* rhombohedral Ca$_{2}$Ni$_{3}$As (space group R$\bar{3}$m): r²SCAN+rVV10 (remark: doubtful: it includes the strain energy of another functional's geometry) formation energy from the elements -0.39 eV/atom
* Au2ZnSnS4 (space group P-42c): PBEsol formation energy from the elements -0.25 eV/atom
* Ni5InP (space group P4/mmm): LDA formation energy from the elements -0.39 eV/atom
* FeSeSN3Cl2 (space group P-1): r²SCAN+rVV10 formation energy from the elements 0.05 eV/atom
* tetragonal TaPt$_{3}$ (space group I4/mmm): AM05 (remark: doubtful: it includes the strain energy of another functional's geometry) formation energy from the elements -0.69 eV/atom
* TiZr2N (space group Immm): PBEsol formation energy from the elements -1.05 eV/atom
* Ti4TaCrC4 (space group P3m1): r2SCAN (remark: doubtful) formation energy from the elements -0.66 eV/atom
* tetragonal ZrFePd$_{2}$ (space group I4/mmm): r²SCAN-L formation energy from the elements -0.43 eV/atom
* rhombohedral In$_{3}$Ga$_{4}$N$_{3}$As$_{4}$ (space group R3m): PET-OMat-S (machine-learned potential) formation energy from the elements 0.04 eV/atom
* hexagonal TiMo$_{2}$TaTe$_{8}$ (space group P$\bar{6}$m2): r²SCAN+rVV10 formation energy from the elements -0.42 eV/atom
* tetragonal CrCoNi$_{6}$ (space group I4/mmm): PET-OMat-S (machine-learned potential) formation energy from the elements 0.02 eV/atom
* trigonal Ga$_{2}$Al$_{4}$As$_{3}$Sb$_{3}$ (space group P3m1): r²SCAN+D3(BJ) formation energy from the elements -0.32 eV/atom
* Al3S2 (space group R-3m): r2SCAN formation energy from the elements -0.40 eV/atom
* orthorhombic CuOBr (space group Pna2$_{1}$): LDA (remark: doubtful: it relaxed to a cell whose proportions differ from the given one's by over 8%) formation energy from the elements -0.55 eV/atom
* triclinic P$_{8}$TeSe$_{11}$ (space group P1): r²SCAN+D3(BJ) formation energy from the elements -0.04 eV/atom
* tetragonal Fe$_{7}$InCN (space group P4/nmm): SCAN+rVV10 (remark: doubtful: it includes the strain energy of another functional's geometry) formation energy from the elements 0.05 eV/atom
* tetragonal Fe$_{5}$Si$_{7}$ (space group I4mm): MS-PBEl (remark: doubtful: it includes the strain energy of another functional's geometry) formation energy from the elements -0.17 eV/atom
* cubic Ba$_{2}$GaNbO$_{6}$ (space group Fm$\bar{3}$m): r2SCAN formation energy from the elements -2.99 eV/atom
* TaRhAuZn (space group I-4m2): r2SCAN formation energy from the elements -0.23 eV/atom
* L21 Ni$_{2}$CuSn: HSE06 formation energy from the elements -0.18 eV/atom
* cubic CrRuFeAl (space group F$\bar{4}$3m): RPA@PBEsol (remark: doubtful: it includes the strain energy of another functional's geometry) formation energy from the elements -0.22 eV/atom
* In4NP2As (space group P3m1): PET-OMAD-S (machine-learned potential) formation energy from the elements -0.02 eV/atom
* Cu2Al2GeO6 (space group C2/m): PBEsol formation energy from the elements -1.94 eV/atom
* Au2In4Pb (space group I4mm): LDA (remark: doubtful: it includes the strain energy of another functional's geometry) formation energy from the elements -0.04 eV/atom
* monoclinic C$_{6}$Br$_{4}$S$_{4}$ (space group P2$_{1}$/c): r²SCAN+D3(BJ) formation energy from the elements 0.20 eV/atom
* tetragonal AgCuCdSiTe$_{4}$ (space group I$\bar{4}$): r2SCAN formation energy from the elements -0.23 eV/atom
* MoRu5Si4 (space group P4/mmm): rev-vdW-DF2 (remark: doubtful: it includes the strain energy of another functional's geometry) formation energy from the elements -0.48 eV/atom
* TaZr2S2Se4 (space group P3m1): r²SCAN-L (remark: doubtful: it includes the strain energy of another functional's geometry) formation energy from the elements -1.21 eV/atom
* hexagonal HfNi$_{6}$Ge$_{6}$ (space group P6/mmm): r2SCAN formation energy from the elements -0.30 eV/atom
* cubic Ti$_{6}$Ga$_{2}$S (space group Fm$\bar{3}$m): HSE06 formation energy from the elements -0.58 eV/atom
* Sn2SSeTe2 (space group P3m1, no. 156): r²SCAN+rVV10 formation energy from the elements -0.07 eV/atom
* tetragonal CdSc$_{2}$O$_{4}$ (space group P$\bar{4}$2m): RPA@r²SCAN formation energy from the elements -2.74 eV/atom